| formula | case | functional | remark | vibrational frequency of C in the fixed host (lowest of three modes) [cm⁻¹] | vibrational frequency of C in the fixed host (middle of three modes) [cm⁻¹] | vibrational frequency of C in the fixed host (highest of three modes) [cm⁻¹] |
|---|---|---|---|---|---|---|
| additional C atom in a-Ti42C17N41 | in one cell, at the most stable site, with nearby atoms N 1.33, C 1.45, Ti 2.11, Ti 2.38, Ti 2.60, Ti 2.67 Å away | r²SCAN | a most stable site has a host atom moved to another place, and a lower one may have been missed; a learned potential made the glass | 358 | 596 | 1097 |